At the G0W0 with spin-orbit coupling level, tetragonal BaC4O4 (I4/mcm) shows a calculated band-gap energy of 5.56 eV.

According to HSE06, trigonal BiInTe (P-3m1) has a calculated band-gap energy of 0.00 eV.